Crystal	Symmetry	Functional	Remark	Total magnetic moment per atom [Bohr magnetons per atom]
intermetallic Mg4RhCu	P6_222, No. 180	revTPSS	-	0.00
InGaSeS	P6_3mc, No. 186	HSE06+D3	-	0.00
Sc2TeS2	Immm, No. 71	r2SCAN+rVV10	-	0.00
platinum telluride (PtTe5)	C2/m, No. 12	r2SCAN+rVV10	-	0.00
GeIrSe	Pca21	r2SCAN+rVV10	-	0.00
gadolinium bismuth iron oxide (GdBiFe2O6)	P2_1/m, No. 11	r2SCAN	the magnetic order is undecided	0.00
intermetallic HfNb2Cu	P4_2/mmc, No. 131	r2SCAN	-	0.00
thallium palladium fluoride (TlPdF5)	P2_12_12_1, No. 19	r2SCAN	-	0.00